PBE+D3(BJ) run on Cd2Hg2Cl3I5 (space group Pmm2), Al substituting for Hg (next to 4 I), 1 in 4 (remark: doubtful) finished: net spin moment of the cell = 0.160 μB, largest spin moment on one atom = 0.028 μB
PBE run on ordered Sn0.5Ge2.5N4 (space group #166), substitutional O impurity at the N site (next to 4 Ge), 1-in-16 replacement finished: substitution energy = -1.73 eV
TPSS run on MgZn3S2Se2 (11-20) surface (space group #156), slab thickness = 9.8 Å finished: calculated band gap = 2.53 eV
PBE run on w-BN (10-10) surface, slab thickness = 11.1 Å finished: electron affinity = 2.59 eV [observed: BN (cubic, F-43m): electron affinity = -0.3 eV]
PW91 run on B2 NiAl (110) surface (space group #221), slab thickness = 6.1 Å finished: density of states within about 0.2 eV of the Fermi level = 0.552 states/eV per atom
SevenNet-l3i5 (machine-learned potential) run on NaLiN2O6 (space group R-3), Cd substituting for Li, 1 in 4 finished: substitution energy = 1.91 eV
PBE run on TiMoFe2 (space group #123) finished: volume = 13.3 Å³ per atom
PBE+D3(BJ) run on Y2C2IBr (space group Cm) finished: lattice constant a = 7.066 Å, lattice constant b = 3.803 Å, lattice constant c = 10.13 Å, density = 5.000 g/cm³, mean distance to the nearest neighbour = 2.209 Å, β of the conventional cell = 94.36 °